DFT results

bare GaN (10-10) substrate, Cl atom (bonded to Cl, and to Ga of the surface) of intact adsorbed Cl2, 1.01 nm⁻² coverage
functional: r2SCAN+rVV10
remark: at best metastable, as a reacted form is lower
interatomic distance between bonded Cl atoms: 2.21 Å
Cl–Ga bond length to the surface: 2.34 Å
height h above the top non-H atom of the adsorbate-free slab: 2.0 Å